Calculated properties

Calculations on tetragonal CsN3 with r²SCAN+rVV10 yield a magnetic moment per atom of 0.00 μB per atom. Calculations on NdHoSiO4Te [Pbcm] with DFT-r2SCAN (remark: 4f moments left out) yield a magnetic moment per atom of 0.00 μB per atom. Calculations on orthorhombic CaPbFeGaO5 [P2_12_12_1] with r²SCAN+U yield a compression modulus of 108 GPa. With r²SCAN+D4, we obtain for monoclinic Lu2Te3 [C2/m] a compression modulus of 27 GPa. With DFT-r2SCAN, we obtain for tetragonal CaPd6Ag [P4/mmm] a rigidity modulus of 40 GPa and a tensile modulus of 108 GPa. Calculations on monoclinic NiFe2AsTe2 [P2_1/m] with DFT-r2SCAN yield a largest local moment of 2.98 Bohr magnetons, a μ0M of 0.00 T, a spin polarization ratio at the Fermi energy (absolute value) of 0.00 % and an energy of the lowest non-ferromagnetic order relative to the ferromagnetic state of -139 meV per magnetic atom. With DFT-r2SCAN, we obtain for tetragonal Y2RuIr (211) [P4/mmm] a WF of 3.09 eV. Calculations on orthorhombic Hg2GeO4 (010) [Fddd] (on: cation) with DFT-r2SCAN (remark: with the H2O and NH3 split) yield a H2O adsorption energy minus NH3 adsorption energy on a metal/metalloid cation of 0.24 eV.